DFT results

Calculations on tetragonal PbTiO3(100) on a trigonal La2O3(0001) substrate with r²SCAN+rVV10 with HSE06 band edges yield a valence band offset of PbTiO3 with respect to La2O3 of 0.489 eV and a conduction band offset of PbTiO3 with respect to La2O3 of -1.93 eV.
With r²SCAN+rVV10 with HSE06 band edges, we obtain for tetragonal Bi2O2Te(101) on a hexagonal WSe2(0001) substrate, coincidence cell 2 a valence band offset of Bi2O2Te with respect to WSe2 of 0.568 eV and a conduction band offset of Bi2O2Te with respect to WSe2 of -0.646 eV.
With r²SCAN+rVV10 with HSE06 band edges, we obtain for Pm-3m SrTiO3(100) on Fm-3m NaCl(100), fit 2 a valence band offset of SrTiO3 with respect to NaCl of 0.692 eV and a conduction band offset of SrTiO3 with respect to NaCl of -2.66 eV.
With r²SCAN+rVV10 with HSE06 band edges, we obtain for cubic BN(110) on a TiO2(101) [I41/amd] substrate a valence band offset of BN with respect to TiO2 of 1.80 eV and a conduction band offset of BN with respect to TiO2 of 4.00 eV.